DFT results

When orthorhombic Sr$_{4}$AlTaO$_{8}$ (010) (Cmmm, No. 65) is calculated with r2SCAN, the ionization energy is 3.76 eV.
We ran r2SCAN on monoclinic Zn$_{16}$Se$_{15}$Br (010) (Cm, No. 8) and found that its ionization energy is 5.53 eV.
We ran r2SCAN+U on orthorhombic magnesium arsenate (130) (Cmce, No. 64) and found that its ionization energy is 7.32 eV.
When orthorhombic K$_{2}$Zn$_{3}$S$_{4}$ (001) (Ibam, No. 72) is calculated with r2SCAN+rVV10, the ionization energy is 3.05 eV.
When Ruddlesden-Popper Sr$_{3}$Hf$_{2}$O$_{7}$ (100) (Cmc2$_{1}$, No. 36) is calculated with r2SCAN, the ionization energy is 4.33 eV.
When orthorhombic La(CN$_{2}$)F (110) (Cmcm, No. 63) is calculated with r2SCAN+rVV10, the ionization energy is 5.56 eV.
When orthorhombic Mg$_{3}$MoN$_{4}$ (010) (Pmn2$_{1}$, No. 31) is calculated with r2SCAN+rVV10, the ionization energy is 4.80 eV.
When the (11-22) surface of Mg4Sb2O9 (P-3c1) is calculated with r2SCAN+rVV10, the ionization energy is 5.54 eV.